Within r²SCAN+rVV10, a Ru atom (in CHO2Ru; bonded to 2 O, and to 2 O of the surface) of the adsorbed product of the step O-Ru(C5H5)* + HCOOH → O-Ru(O2CH)* + CpH (earlier: RuCp2 binds at O-H and loses Cp as CpH) on α-cristobalite SiO2(101) with 4.9 single silanols per nm² (coverage 0.61 per nm²) (remark: the product may have lower forms) is found to have a shortest Ru–O bond length of 2.06 Å, a longest Ru–O bond of 2.15 Å, a shortest Ru–O_surf bond distance of 1.95 Å, a longest Ru–O(surf) bond length of 2.17 Å and a Δz above the uppermost heavy atom of the adsorbate-free surface of 0.4 Å.